First-principles data

Compound, Case, Theory, Remark, Result
amorphous SiO₂ surface bearing 4.1 OH groups per nm², "reaction O-H* + HfCl4 → O-HfCl3* + HCl at a full inhibitor layer of 1,3-diisopropylimidazol-2-ylidene (bound by IiPr + H* → C9H17N2*; 0.7 per nm²), 1.45 nm² cell, gas at 10 Pa", transition-state theory on r2SCAN+rVV10, not checked against measurements; one patch of a glass that a learned potential made; the slab has a lower form; with estimated vibrations, Arrhenius activation energy for reaction from the adsorbed state (250 °C) 1.17 eV; log10 of the prefactor of the reaction from the adsorbed state in s⁻¹ at 250 °C 13.1; base-10 logarithm of the unimolecular rate constant from the adsorbed state in s⁻¹ at 250 °C 1.9; log10 of the rate constant of the reverse reaction in s⁻¹ at 250 °C 4.8; activation energy from the local Arrhenius slope for gaseous product desorption at 250 °C 0.30 eV; log10(A_des / s⁻¹) for the gaseous product at 250 °C 15.6
non-crystalline Si₃N₄ with 4.3 surface NH₂ and 4.3 surface NH per square nanometer, "reaction N-H* + MoCl5 → N-MoCl4* + HCl at a full inhibitor layer of dichlorodimethylsilane (bound by SiMe2Cl2 + H* → SiC2H6Cl* + HCl; 2.6 per nm²), less one molecule per cell,, 1.16 nm² cell, gas at 10 Pa", transition-state theory on rev-vdW-DF2//r2SCAN+rVV10, not checked against measurements; its edge-sharing tetrahedra may be unusually reactive; one patch of a glass that a learned potential made; the slab has a lower form; with estimated vibrations, Arrhenius activation energy for reaction from the adsorbed state (400 °C) 1.13 eV; base-10 logarithm of the unimolecular rate constant from the adsorbed state in s⁻¹ at 400 °C 4.8; log10 of the rate constant of the reverse reaction in s⁻¹ at 400 °C 5.3; log10 of the fraction of impinging molecules that react at 400 °C -6.5